Calculated properties

| crystal | symmetry | theory | compression modulus [GPa] |
|---|---|---|---|
| DyPdPb | No. 189 | DFT (r2SCAN) | 94 |
| YInSe3 | No. 160 | r²SCAN+rVV10 | 36 |